DFT results

- Zr impurity at the Sigma 3 (111) symmetric tilt boundary about [1-10] in bcc Mo, 0.69 nm² per solute atom: r2SCAN (remark: this method missed its lab check) solute binding energy at the most stable site relative to a substitutional site in bulk Mo, negative if bound -0.59 eV